According to HSE06, the (001) surface of Rh2Sn [Pnma] (12.0 Å film) has a WF of 4.42 eV.